Computed values

1. Pt<sub>4</sub>Fe<sub>2</sub>MoCu in P4/mmm, No. 123, -0.75% biaxial strain in the (001) plane: HSE06 average volume per atom 14.1 Å3/atom
2. palmierite-type V<sub>2</sub>Sr<sub>3</sub>O<sub>8</sub>: PBE0 calculated E<sub>g</sub>^dir 6.311 eV; vs measured: optical gap 3.85 eV (rhombohedral, fundamental absorption boundary, optical absorption)
3. Ir<sub>2</sub>CoMoHf<sub>2</sub>Si<sub>3</sub> in Amm2, No. 38: r2SCAN total magnetic moment per atom 0.17 Bohr magnetons per atom
4. YKO<sub>2</sub> in P6<sub>3</sub>/mmc, No. 194, at 10 GPa: DSH calculated E<sub>g</sub> 7.48 eV
5. GdCoAl2 in Cmmm: MACE-MPA-0 (machine-learned potential) shear modulus (VRH average) 37.85 GPa, aggregate Young's modulus Y (VRH) 99.15 GPa, Poisson's ratio (Voigt–Reuss–Hill average) 0.310, longitudinal sound velocity v<sub>l</sub> (polycrystalline) 4.759 km s⁻¹, transverse acoustic velocity v<sub>T</sub> in polycrystalline form 2.498 km s⁻¹, Debye temperature from elastic constants 314.5 K
6. L12 PtNi3 in Pm-3m, +1.5% uniaxial strain along [110]: optPBE-vdW average volume per atom 12.4 Å3/atom
7. P<sub>2</sub>O<sub>2</sub>Te in I4/mmm, No. 139: r2SCAN density of states N(E) averaged over approximately E<sub>F</sub> ± 0.2 eV 0.227 states/eV per atom
8. Ni<sub>5</sub>Nb<sub>2</sub>Ta<sub>2</sub> in Immm, No. 71: PBEsol average volume per atom 13.5 Å3/atom
9. NiNbSi in Imm2, No. 44: BEEF-vdW enthalpy of formation -0.64 eV atom⁻¹
10. Ga<sub>2</sub>Mn<sub>5</sub>Ge in I-4m2, No. 119: PBEsol (remark: not the ground state) total magnetic moment per atom 0.00 Bohr magnetons per atom
11. Rh2ZnCoBi8 in I4/mmm: PBEsol (remark: without LO-TO splitting) highest optical phonon frequency at Γ 134 cm^-1
12. WAl5 in R32, -1% biaxial strain in the (10-10) plane: HSE06 calculated E<sub>g</sub> 0.00 eV
13. AsCu3 in Pm-3m: r2SCAN B<sub>0</sub> 137 GPa
14. Ni<sub>3</sub>TaSi<sub>5</sub> in Imm2, No. 44: LDA density of states N(E) averaged over approximately E<sub>F</sub> ± 0.2 eV 0.468 states/eV per atom
15. AlMg<sub>2</sub>NaSeS<sub>3</sub> in Cm, No. 8, -2% biaxial strain in the (010) plane: PET-OMat-S (machine-learned potential) average volume per atom 23.7 Å3/atom
16. Pt<sub>2</sub>ZrSSe<sub>5</sub> in Cm, No. 8: PET-OMAD-S+D3(BJ) (machine-learned potential) (remark: doubtful: it relaxed to a cell whose proportions differ from the given one's by over 8%) lowest q = 0 optical phonon frequency ν<sub>opt</sub> (minus sign if imaginary) 51.66 cm^-1